{"compound": "trigonal Eu-Tl-In compound Eu₂Tl₃In", "space_group": "P3m1", "system": "Mössbauer signal from 151Eu nuclei", "method": "r2SCAN meta-GGA", "mean isomer shift δ with respect to EuF₃ [mm/s]": -11.1}
{"compound": "monoclinic europium gallium phosphide Eu₃Ga₂P₄", "space_group": "C2/c", "system": "Mössbauer signal from 151Eu nuclei", "method": "r2SCAN meta-GGA", "mean isomer shift δ with respect to EuF₃ [mm/s]": -10.1}
{"compound": "orthorhombic europium gallium oxide Eu₃GaO₆", "space_group": "Cmc2₁", "system": "Mössbauer signal from 151Eu nuclei", "method": "r2SCAN meta-GGA", "mean isomer shift δ with respect to EuF₃ [mm/s]": 1.5}
{"compound": "Eu3(BO3)2", "space_group": "C2/c", "system": "151Eu Mössbauer spectrum", "method": "r2SCAN meta-GGA", "mean isomer shift δ with respect to EuF₃ [mm/s]": -12.5}